r²SCAN+U run on FeV3O8 (space group P-1) finished: 24 component of the elastic stiffness tensor in Voigt notation = 0.3 GPa, 25 component of the elastic stiffness tensor in Voigt notation = 0.1 GPa, 26 component of the elastic stiffness tensor in Voigt notation = -10.8 GPa, 34 component of the elastic stiffness tensor in Voigt notation = -17.4 GPa, 35 component of the elastic stiffness tensor in Voigt notation = 8.3 GPa, 36 component of the elastic stiffness tensor in Voigt notation = -13.1 GPa
r²SCAN run on Pt₃AuSn₆ (space group R3̄m) finished: 11 component of the elastic stiffness tensor in Voigt notation = 146 GPa, 12 component of the elastic stiffness tensor in Voigt notation = 87.8 GPa, 13 component of the elastic stiffness tensor in Voigt notation = 71.1 GPa, 33 component of the elastic stiffness tensor in Voigt notation = 183 GPa, 44 component of the elastic stiffness tensor in Voigt notation = 19.1 GPa, 14 component of the elastic stiffness tensor in Voigt notation = 5.7 GPa
r²SCAN+rVV10 run on CuInSnSe₄ (space group Imma) finished: 44 component of the elastic stiffness tensor in Voigt notation = 41.0 GPa, 55 component of the elastic stiffness tensor in Voigt notation = 37.7 GPa, 66 component of the elastic stiffness tensor in Voigt notation = 14.6 GPa
r²SCAN run on Na₂Mg₅(PO₄)₄ (space group P1̄) finished: 11 component of the elastic stiffness tensor in Voigt notation = 171 GPa, 12 component of the elastic stiffness tensor in Voigt notation = 49.4 GPa, 13 component of the elastic stiffness tensor in Voigt notation = 45.2 GPa, 22 component of the elastic stiffness tensor in Voigt notation = 187 GPa, 23 component of the elastic stiffness tensor in Voigt notation = 53.0 GPa, 33 component of the elastic stiffness tensor in Voigt notation = 160 GPa
r²SCAN run on Ti4CuO2 (space group Cmcm) finished: 44 component of the elastic stiffness tensor in Voigt notation = 91.4 GPa, 55 component of the elastic stiffness tensor in Voigt notation = 112 GPa, 66 component of the elastic stiffness tensor in Voigt notation = 130 GPa
r²SCAN run on BaZnMo₂O₈ (space group P3̄m1) finished: 11 component of the elastic stiffness tensor in Voigt notation = 110 GPa, 12 component of the elastic stiffness tensor in Voigt notation = 63.7 GPa, 13 component of the elastic stiffness tensor in Voigt notation = 41.8 GPa, 33 component of the elastic stiffness tensor in Voigt notation = 80.5 GPa, 44 component of the elastic stiffness tensor in Voigt notation = 18.3 GPa, 14 component of the elastic stiffness tensor in Voigt notation = 4.4 GPa
r²SCAN run on Sr₂LaNbO₆ (space group P2₁/c) finished: 44 component of the elastic stiffness tensor in Voigt notation = 61.3 GPa, 55 component of the elastic stiffness tensor in Voigt notation = 51.5 GPa, 66 component of the elastic stiffness tensor in Voigt notation = 66.2 GPa, 15 component of the elastic stiffness tensor in Voigt notation = -3.2 GPa, 25 component of the elastic stiffness tensor in Voigt notation = 15.4 GPa, 35 component of the elastic stiffness tensor in Voigt notation = -15.5 GPa
r²SCAN run on HfNbSnC (space group P-3m1) finished: 11 component of the elastic stiffness tensor in Voigt notation = 268 GPa, 12 component of the elastic stiffness tensor in Voigt notation = 95.6 GPa, 13 component of the elastic stiffness tensor in Voigt notation = 105 GPa, 33 component of the elastic stiffness tensor in Voigt notation = 286 GPa, 44 component of the elastic stiffness tensor in Voigt notation = 112 GPa, 14 component of the elastic stiffness tensor in Voigt notation = -0.1 GPa
r²SCAN run on Zr₃PdPt₂In₂Al (space group Amm2) finished: 11 component of the elastic stiffness tensor in Voigt notation = 180 GPa, 12 component of the elastic stiffness tensor in Voigt notation = 109 GPa, 13 component of the elastic stiffness tensor in Voigt notation = 126 GPa, 22 component of the elastic stiffness tensor in Voigt notation = 246 GPa, 23 component of the elastic stiffness tensor in Voigt notation = 95.0 GPa, 33 component of the elastic stiffness tensor in Voigt notation = 238 GPa
r²SCAN run on TiNbMnRu (space group P4mm) finished: 11 component of the elastic stiffness tensor in Voigt notation = 442 GPa, 12 component of the elastic stiffness tensor in Voigt notation = 115 GPa, 13 component of the elastic stiffness tensor in Voigt notation = 122 GPa, 33 component of the elastic stiffness tensor in Voigt notation = 443 GPa, 44 component of the elastic stiffness tensor in Voigt notation = 78.2 GPa, 66 component of the elastic stiffness tensor in Voigt notation = 87.1 GPa
r²SCAN+rVV10 run on ZnInGaSe₃S (space group P1) finished: 44 component of the elastic stiffness tensor in Voigt notation = 35.2 GPa, 55 component of the elastic stiffness tensor in Voigt notation = 34.9 GPa, 66 component of the elastic stiffness tensor in Voigt notation = 30.7 GPa, 14 component of the elastic stiffness tensor in Voigt notation = 0.3 GPa, 15 component of the elastic stiffness tensor in Voigt notation = 3.2 GPa, 16 component of the elastic stiffness tensor in Voigt notation = -1.9 GPa
r²SCAN run on BaSnV₂O₈ (space group C2/m) finished: 44 component of the elastic stiffness tensor in Voigt notation = 35.6 GPa, 55 component of the elastic stiffness tensor in Voigt notation = 24.7 GPa, 66 component of the elastic stiffness tensor in Voigt notation = 28.3 GPa, 15 component of the elastic stiffness tensor in Voigt notation = -16.5 GPa, 25 component of the elastic stiffness tensor in Voigt notation = -11.2 GPa, 35 component of the elastic stiffness tensor in Voigt notation = -9.1 GPa
r²SCAN+rVV10 run on AgCuHgSnSe₄ (space group I4̄) finished: 16 component of the elastic stiffness tensor in Voigt notation = 0.0 GPa
r²SCAN+U run on double perovskite Sr₂CoNbO₆ (space group Fm3̄m) finished: 11 component of the elastic stiffness tensor in Voigt notation = 357 GPa, 12 component of the elastic stiffness tensor in Voigt notation = 103 GPa, 44 component of the elastic stiffness tensor in Voigt notation = 110 GPa
r²SCAN run on ordered Ta₀.₂₅Nb₀.₇₅C (space group Cmmm) finished: 44 component of the elastic stiffness tensor in Voigt notation = 185 GPa, 55 component of the elastic stiffness tensor in Voigt notation = 282 GPa, 66 component of the elastic stiffness tensor in Voigt notation = 185 GPa
r²SCAN run on FeCo₂B (space group Pnma) finished: 44 component of the elastic stiffness tensor in Voigt notation = 86.1 GPa, 55 component of the elastic stiffness tensor in Voigt notation = 128 GPa, 66 component of the elastic stiffness tensor in Voigt notation = 173 GPa
r²SCAN run on La₄CuZn₃ (space group P4/mmm) finished: 11 component of the elastic stiffness tensor in Voigt notation = 74.6 GPa, 12 component of the elastic stiffness tensor in Voigt notation = 41.1 GPa, 13 component of the elastic stiffness tensor in Voigt notation = 38.5 GPa, 33 component of the elastic stiffness tensor in Voigt notation = 72.3 GPa, 44 component of the elastic stiffness tensor in Voigt notation = 29.9 GPa, 66 component of the elastic stiffness tensor in Voigt notation = 34.5 GPa
r²SCAN run on Ca₃C₃Se (space group P1) finished: 45 component of the elastic stiffness tensor in Voigt notation = 1.1 GPa, 46 component of the elastic stiffness tensor in Voigt notation = -3.3 GPa, 56 component of the elastic stiffness tensor in Voigt notation = -8.7 GPa
r²SCAN+rVV10 run on K2SrBr4 (space group Pbam) finished: 11 component of the elastic stiffness tensor in Voigt notation = 31.6 GPa, 12 component of the elastic stiffness tensor in Voigt notation = 11.5 GPa, 13 component of the elastic stiffness tensor in Voigt notation = 14.5 GPa, 22 component of the elastic stiffness tensor in Voigt notation = 21.4 GPa, 23 component of the elastic stiffness tensor in Voigt notation = 14.5 GPa, 33 component of the elastic stiffness tensor in Voigt notation = 30.1 GPa
r²SCAN run on CrPt₉Zn₂ (space group P4/mmm) finished: 11 component of the elastic stiffness tensor in Voigt notation = 320 GPa, 12 component of the elastic stiffness tensor in Voigt notation = 185 GPa, 13 component of the elastic stiffness tensor in Voigt notation = 197 GPa, 33 component of the elastic stiffness tensor in Voigt notation = 316 GPa, 44 component of the elastic stiffness tensor in Voigt notation = 110 GPa, 66 component of the elastic stiffness tensor in Voigt notation = 97.1 GPa
r²SCAN run on BaSrSn (space group Pnma) finished: 44 component of the elastic stiffness tensor in Voigt notation = 7.6 GPa, 55 component of the elastic stiffness tensor in Voigt notation = 14.1 GPa, 66 component of the elastic stiffness tensor in Voigt notation = 17.2 GPa
r²SCAN+rVV10 run on YAlSe₃ (space group Pm) finished: 46 component of the elastic stiffness tensor in Voigt notation = 3.6 GPa
r²SCAN run on ScZr₃ (space group Pmm2) finished: 44 component of the elastic stiffness tensor in Voigt notation = 39.9 GPa, 55 component of the elastic stiffness tensor in Voigt notation = 51.2 GPa, 66 component of the elastic stiffness tensor in Voigt notation = 41.9 GPa
r²SCAN run on Sr₂Y₃Sn₄ (space group P2₁/c) finished: 46 component of the elastic stiffness tensor in Voigt notation = -0.3 GPa